Simulation summary

Q: What does r2SCAN+U and HSE06 give for Fe3MnTe4 (Cm)?
A: The strongest infrared line is 183 cm-1, the strongest infrared line's intensity is 183 km/mol, the total infrared intensity is 806 km/mol and the highest polar longitudinal frequency is 222 cm-1.

Q: What does r2SCAN give for beta′-molybdic anhydride (P21/c) (T = 600 K)?
A: The frequency below which heat is carried (50%) is 95 cm-1 and the frequency below which heat is carried (90%) is 674 cm-1.

Task: estimate the r2SCAN result for ZnMg3O4 (Cmmm).
Answer: rms displacement at 298 K (O, a) 0.065 Å, rms displacement at 298 K (O, b) 0.065 Å and rms displacement at 298 K (O, c) 0.065 Å

Q: What does r2SCAN give for SrNbO3 (Pnma)?
A: The highest phonon energy is 91 meV.